Simulation summary

With the RPA on the rivals' mixture (on r2SCAN's orbitals), we obtain for Ba3Al2Si3 (space group P-62m) a RPA energy with respect to decomposition products of 82 meV per atom.
With the RPA on the rivals' mixture (on r2SCAN's orbitals), we obtain for α-KrF2 (space group I4/mmm) a RPA energy with respect to decomposition products of 90 meV per atom.
With the RPA on the rivals' mixture (on r2SCAN's orbitals), we obtain for the gold cadmium silicide Au5CdSi (space group P4/mmm) a RPA energy with respect to decomposition products of 36 meV per atom.
With the RPA on the rivals' mixture (on r2SCAN's orbitals), we obtain for Hg2ZnTe3 (space group I-4m2) a RPA energy with respect to decomposition products of 12 meV per atom.
With the RPA on the rivals' mixture (on r2SCAN's orbitals), we obtain for CoBO3 (space group R-3c) a RPA energy with respect to decomposition products of 40 meV per atom.
Calculations on the titanium niobium tungsten carbide Ti3Nb4WC8 (space group R-3m) with the RPA on the rivals' mixture (on r2SCAN's orbitals) yield a RPA energy with respect to decomposition products of 37 meV per atom.
With the RPA on the rivals' mixture (on r2SCAN's orbitals), we obtain for the scandium gallium aluminum nitride ScGaAlN3 (space group Cc) a RPA energy with respect to decomposition products of 152 meV per atom.
Calculations on the scandium germanide ScGe3 (space group Cmcm) with the RPA on the rivals' mixture (on r2SCAN's orbitals) yield a RPA energy with respect to decomposition products of 69 meV per atom.
Calculations on Ge3SiO8 (space group Cmmm) with the RPA on the rivals' mixture (on r2SCAN's orbitals) yield a RPA energy with respect to decomposition products of 43 meV per atom.
With the RPA on the rivals' mixture (on r2SCAN's orbitals), we obtain for the Y-Rh compound YRh5 (space group P6/mmm) a RPA energy with respect to decomposition products of 134 meV per atom.